DFT results

| Crystal | Symmetry | Method | Result |
|---|---|---|---|
| Al$_4$PtCaGe$_2$ | R$\bar{3}$m, #166 | r²SCAN | average partial charge on calcium by Bader partitioning 1.41 e; average partial charge on platinum by Bader partitioning -4.13 e; average partial charge on aluminum by Bader partitioning 1.88 e; average partial charge on germanium by Bader partitioning -2.40 e |
| AgCaSr | I4mm, #107 | r²SCAN | average partial charge on strontium by Bader partitioning 1.09 e; average partial charge on calcium by Bader partitioning 0.74 e; average partial charge on silver by Bader partitioning -1.83 e |